Calculated properties

InGaO₃ (space group Cm, No. 8) | DFT (PBEsol) | unit cell dimension a: 12.52 Å | b-axis lattice constant: 3.230 Å | unit-cell parameter c: 6.026 Å | density: 6.417 g/cm3 | average nearest-neighbor distance: 1.944 Å | conventional-cell β: 98.97 degrees
HfZrCN (space group R3m, No. 160), Pb atom occupying a Zr lattice site (PbZr), x_Pb = 6.25% | DFT (PBEsol) | unit cell dimension a: 3.253 Å | unit-cell parameter c: 15.94 Å | average distance from the impurity site to the 6 nearest atoms: 2.438 Å | lattice volume change on a per-atom basis: 1.042 %